Calculations on the reaction Si3H8 → SiH2(SiH3)* + SiH3* on amorphous HfO2 film surface with an areal OH density of 6.7/nm² (1.19 nm² surface unit cell) with r2SCAN+rVV10 (remark: one patch of a glass that a learned potential made; other bonds change too) yield a d_Si-O (new bond, product state) of 1.64 angstrom and a d_Si-Hf (new bond, product state) of 2.92 angstrom.